Calculated properties

Q: What does HSE06 with spin–orbit coupling give for mobile holes (h⁺) in CdGa4As4S (space group R3m, rhombohedral)?
A: The S (300 K, doping 1e+21 cm⁻³) is 35 μV/K.

Task: estimate the r2SCAN with spin–orbit coupling result for Sr2CoN (space group P4/mmm, tetragonal).
Answer: MAE per unit volume 0.12 MJ/m³ and magnetic anisotropy ΔE 0.074 meV per magnetic atom

Task: estimate the r2SCAN result for Nb5Au4Si4 (space group I4/m).
Answer: electric field gradient Vzz at Au -8.23 ×10²¹ V/m², asymmetry parameter η of the Au EFG tensor 0.04, Au quadrupolar coupling constant CQ (absolute value) 109 MHz, highest nuclear quadrupole resonance frequency of gold 54.4 MHz and asymmetry parameter η of the Si EFG tensor 0.73

Task: estimate the r2SCAN with spin–orbit coupling result for Ni2Pt4Cu3 (space group C2/m).
Answer: Ni orbital moment for magnetization along the b axis 0.019 Bohr magnetons and mL(Ni) with the spin axis along [1 0 0.31] 0.036 Bohr magnetons

Task: estimate the r2SCAN with spin–orbit coupling result for n-type carriers in tsumoite (bismuth monotelluride) (remark: The undoped crystal's own electrons and holes change the coefficient by 10 μV/K or more up to 10²⁰ per cm³ at 300 K, up to 10²⁰ at 600 K and up to 10²⁰ at 900 K, and the second set's often at heavier doping and lower temperature too. Those values, of which some even have their sign reversed, hang on the overlap, and on giving electrons and holes the same relaxation time. r2SCAN can close a real gap. HSE06 gives these bands no gap).
Answer: max. power factor/τ (T = 300 K) 10 ×10¹⁰ W/(m K² s) and max. power factor/τ (T = 600 K) 23 ×10¹⁰ W/(m K² s)

Q: What does r2SCAN with spin–orbit coupling give for mobile holes (h⁺) in ordered Mg0.2Zn0.8S (space group P3m1, trigonal)?
A: The max. power factor/τ (T = 300 K) is 5.7 ×10¹⁰ W/(m K² s), the max. power factor/τ (T = 600 K) is 17 ×10¹⁰ W/(m K² s) and the max. power factor/τ (T = 900 K) is 32 ×10¹⁰ W/(m K² s).

Task: estimate the r2SCAN result for the 197Au Mössbauer spectrum of HfAuZn (space group P63/mmc).
Answer: Mössbauer quadrupole splitting of gold 3.37 mm/s, electric field gradient Vzz at Au 31.8 ×10²¹ V/m² and asymmetry parameter η of the Au EFG tensor 0.00

Task: estimate the r2SCAN with HSE06 band edges result for interstitial Ga in MgGaF5 (space group C2221) (in the growth that favours it most) (remark: further charges may be stable).
Answer: midgap formation energy -0.80 eV

Task: estimate the r2SCAN0 result for TiNiSb (space group F-43m).
Answer: ΔHf -0.6 eV per atom

Q: What does r2SCAN with spin–orbit coupling give for La2CoRuGe2 (space group P-4m2, tetragonal)?
A: The MAE per unit volume is 0.043 MJ/m³ and the magnetic anisotropy ΔE is 0.034 meV per magnetic atom.

Task: estimate the r2SCAN+rVV10 result for Ba2SrIr (space group Cmcm).
Answer: electric field gradient Vzz at Ba 4.08 ×10²¹ V/m², asymmetry parameter η of the Ba EFG tensor 0.95, Ba quadrupolar coupling constant CQ (absolute value) 23.3 MHz, highest nuclear quadrupole resonance frequency of barium 13.3 MHz, electric field gradient Vzz at Sr 5.86 ×10²¹ V/m² and asymmetry parameter η of the Sr EFG tensor 0.36

Task: estimate the r2SCAN result for MoO3 (space group Pna21).
Answer: electron polaron effective mass 1.2 m_e